Simulation summary

FrVTe2 (space group C2/c), (001) surface, 11.3 Å film by r2SCAN+D3(BJ) (remark: doubtful: the cell's symmetry or starting geometry may have kept it from a lower structure) → density of electronic states g(E) within roughly 0.2 eV on either side of the Fermi level 0.336 states/eV per atom, spin polarization ratio near the Fermi energy 100 %
Pd3Cu (space group P63/mmc) by MACE-MPA-0 (machine-learned potential) → Hill shear modulus 42.72 GPa, Hill-averaged Young's modulus 116.3 GPa, C11 207.9 GPa, C12 125.3 GPa, C13 88.77 GPa, C33 241.0 GPa